{"compound": "Pr2CrGa2 intermetallic", "space_group": "#12", "method": "GGA-PBE", "lattice constant a [Å]": 11.29, "lattice constant b [Å]": 4.478, "lattice constant c [Å]": 10.96, "β of the conventional cell [°]": 119.2}
{"compound": "FePt2Ni intermetallic", "space_group": "#123", "system": "+1.5% biaxial strain in the (001) plane", "method": "EAM (force field)", "energy relative to the unstrained cell [meV/atom]": 1.805, "mean in-plane stress, positive in tension [GPa]": 1.390}
{"compound": "Cu2GeO4", "space_group": "#15", "system": "-0.5% biaxial strain in the (110) plane", "method": "HSE", "calculated band gap [eV]": 3.2}
{"compound": "NaCl-type neptunium phosphide", "method": "MS-PBEl", "volume [Å³ per atom]": 22}